Computed values

compound, system, functional, remark, result
gas-phase ion-pair formation e⁻ + SnCl(OMe) → SnCl⁺ + OCH3⁻ + e⁻, -, PBE0-D3(BJ)//ωB97X-D3(BJ), not checked against measurements, thermodynamic energy threshold E_thr at 0 K 9.09 eV
a-InGaZnO4 at a low density of 4.75 g/cm³, "Ga atom (bonded to 4 O; 3.39 Å from the defect) at an O vacancy holding one H (charge -1; as H on metal; the missing O was bonded to 1 Ga and 2 Zn; nearest metals Ga at 1.8 Å, Zn at 2.3 Å, Zn at 2.7 Å, In at 3.1 Å and Ga at 3.8 Å)", r2SCAN, "such values missed their lab check; a learned potential made the glass; metals trap two of the electrons, and in HSE06 such forms are almost never as stable as charge +1", NQCC C_Q for Ga-71 -24.9 MHz; asymmetry parameter of the nuclear quadrupole interaction 0.36
Si-site-doped SiGe (F-43m) with 7.3×10²⁰ In atoms per cm³ (3.12% of that sublattice), "atomically ordered alloy, neutral dopants on a regular lattice, r2SCAN cell of the dopant-free crystal, SOC off", HSE06 on r²SCAN geometries, not checked against measurements, energy separation of the L valley from the lowest conduction band minimum in the undoped crystal 0.427 eV; shift of the L-point conduction band valley relative to EC after doping 0.022 eV
clean (110) surface of tungsten, "tetrakis(dimethylamido)hafnium adsorbed on a full inhibitor layer of diethyl sulfide (bound by Et2S → C2H5S* + C2H5*; 2.7 per nm²), less one molecule per cell,, 1.48 nm² supercell", r²SCAN+rVV10, -, "shortest adsorbate–surface H–W distance (H of the adsorbate, W of the surface) 2.70 Å; vertical distance of the precursor's Hf above the undisturbed layer's highest heavy atom 1.8 Å; net charge of the adsorbed molecule by Bader charge analysis -0.04 e"
"In-Ga-Zn oxide (amorphous, 3:1:1 metal atomic ratio)", "In atom (bonded to 5 O; to 6 O without the defect; 2.23 Å from the defect) at an O vacancy (charge 0; the missing O was bonded to 3 In; nearest metals In at 1.7 Å, In at 1.8 Å, In at 2.2 Å, In at 3.2 Å and Ga at 3.6 Å)", r2SCAN, not checked against measurements; a learned potential made the glass; with the core hole its sign may differ, "initial-state ΔBE(In 1s) vs. the In mean in the defect-free film 0.25 eV; In 1s binding energy shift without final-state effects, relative to the same atom in the absence of the defect 0.67 eV"
amorphous SiO2 with 4.1 OH per nm², "reaction O-H* + Ru(cymene)(chd) → O-Ru(chd)(cymene·H)* (Ru(cymene)(chd) = (1,3-cyclohexadiene)(p-cymene)ruthenium) at a full inhibitor layer of (dimethylamino)trimethylsilane (bound by SiMe3(NMe2) + H* → SiC3H9* + C2H7N; 2.8 per nm²), 1.45 nm² cell, gas at 10 Pa", transition-state theory on r²SCAN+rVV10, "not checked against measurements; from a constrained structure, not a true saddle; includes a rearrangement of the surface; one patch of a glass that a learned potential made; the final products' energy is unknown; the slab has a lower form; with estimated vibrations", "log10(net TOF / s⁻¹) at 150 °C, without competing reactions -47.9; log10(net TOF / s⁻¹) at 250 °C, without competing reactions -39.3; log10(net TOF / s⁻¹) at 350 °C, without competing reactions -33.4"
"loss of one H atom from adsorbed C2H5 to the Rh(211) surface, leaving C2H4* and H*", -, optB88-vdW//rev-vdW-DF2, the same calculation in rev-vdW-DF2 missed its lab check, "intrinsic activation energy of the surface step, from the adsorbed reactant 0.25 eV"
titanium nitride TiN, relaxed using the r2SCAN functional, HSE06 + Boltzmann transport with a constant relaxation time, the same calculation in r2SCAN missed its lab check on Hall coefficients for a constant mean free path, "normal Hall coefficient at 295 K (low field, negative for n-type conduction) -0.940 ×10⁻¹⁰ m³/C"
β-Si3N4(0001) with 6.0 NH2 and 6.0 NH per nm², "etch step (*N)2SiF2 + NH3(g) → (*N)SiF2(NH2) + *NH (NH3 breaking the Si-N back bond; once the site has reacted with 1 HF; the site also has a dative bond to *NH2), 1.50 nm² cell", r²SCAN+rVV10, other bonds change too, bond distance of the new Si–N bond in the final state 1.69 Å; bond distance of the new N–H bond in the final state 1.01 Å
SiN(CH3)2 surface species on a Mo3Si(110) slab with silicon termination, -, rev-vdW-DF2, this method missed its lab check, "reaction energy of formation from gaseous CH4, NH3, SiH4 and H2 0.49 eV"
polar orthorhombic (Pca21) Hf0.5Zr0.5O2 with Ce on 6.25% of the cation sites, "epitaxially strained to the (111) plane of the polar phase at -3% biaxial strain, in its own lowest-energy orientation, single Hf15Zr15Ce2O64 SQS", r²SCAN+rVV10, -, average Bader charge per Ce atom 2.41 e; average Bader charge per Hf atom 2.72 e; average Bader charge per Zr atom 2.69 e; average Bader charge per O atom -1.34 e
"single hafnium atom on free-standing graphene with a divacancy whose 4 rim atoms alternate N, O, N, ...", -, r²SCAN+rVV10, not checked against measurements; a trap on the path costs more to leave; leaving the opening costs more, energy barrier for passing through the monolayer from the landing site 2.52 eV